Calculated properties

| crystal | symmetry | functional | remark | formation energy referenced to the I41/amd phases of SnO2 and GeO2 [meV atom⁻¹] |
|---|---|---|---|---|
| Sn3GeO8 | C222 | WC | doubtful: it includes the strain energy of another functional's geometry | 30.72 |